Simulation summary

We ran GW (G0W0@r2SCAN) on a N-on-O substitution (NO) in Cs2IrOCl5 [No. 63] (sublattice concentration 1/4) (remark: doubtful) and found that its calculated width of the largest electronic gap close to E_F is 2.678 eV.
We ran r2SCAN+rVV10 on a (100)-oriented surface of SrCuCrAs2 [No. 119] (4.0 Å thin film) and found that its density of electronic states g(E) within roughly 0.2 eV on either side of the Fermi level is 0.217 states/eV per atom, its degree of spin polarisation around E_F is 100 % and its maximum local spin moment is 3.305 μB.
We ran DFT-PBEsol on Zr2MnCu [P4/mmm] and found that its Debye temperature Θ_D from the average sound velocity is 279.0 K.
When a neutral missing Pd atom (VPd) in Sr3Pd [No. 63] (24-atom supercell) is calculated with DFT-PBEsol, the density of electronic states g(E) within roughly 0.4 eV on either side of the Fermi level is 0.757 states/eV per atom.
We ran DFT-PBEsol on a S-on-As substitution (SAs) in In3AlAsSb3 [No. 38] (sublattice concentration 1/4) and found that its ΔE_sub is -0.13 eV.
When antiperovskite Sc3InN [Pm-3m] is calculated with TM, the density of electronic states g(E) within roughly 0.4 eV on either side of the Fermi level is 0.471 states/eV per atom.
We ran DFT-PBEsol on Ba2SrGa [No. 123] and found that its density of electronic states g(E) within roughly 0.2 eV on either side of the Fermi level is 0.876 states/eV per atom, its avg. Fermi velocity v_F is 3.156 10⁵ m/s, its Voigt–Reuss–Hill shear modulus is 11.16 GPa, its VRH Young's modulus is 27.06 GPa, its single-crystal elastic constant C11 is 35.67 GPa and its single-crystal elastic constant C12 is 7.44 GPa.
When Cd4ZnS4Te [No. 160] is calculated with DFT-PBEsol, the bulk modulus B_0 is 57 GPa.
When a neutral interstitial F atom (F_i) in SnPt3Se8 [No. 12] (24-atom host supercell, chemical potentials taken from the elemental phases) is calculated with hybrid DFT (HSE06) (remark: doubtful: it includes the strain energy of another functional's geometry), the E_form is -0.78 eV.
We ran DFT (r2SCAN) on a (100)-oriented surface of Cs2TeCl4Br2 [No. 139] (11.3 Å thin film) and found that its calculated E_gap is 2.66 eV.
When Bi substituting for Mg in Mg2CdZn2Te5 [I-4m2] (1 in 6) is calculated with DFT (r2SCAN) (remark: doubtful: the cells may differ in a second way, such as a distortion that only some of them made, so their differences needn't come from the stated change), the average distance from the impurity site to the 4 nearest atoms is 3.127 Å.
We ran DFT (r2SCAN) on a neutral missing B atom (VB) (8-fold site) in ScMoB2 [No. 38] (28-atom supercell) and found that its maximum atomic displacement in the host lattice is 0.162 Å.